Computed values

PBE0-D3(BJ) on r2SCAN+rVV10 geometries run on densified glassy SiO2, one NH3 molecule, deepest energy well in a single cell, centered 2.07 Å from the closest atom of the undisturbed matrix, with a closest contact of 1.91 Å between H and O (remark: not checked against measurements; the glass is a bond-switching model) finished: E(host + dissolved gas) − E(host) − E(free gas) = -0.78 eV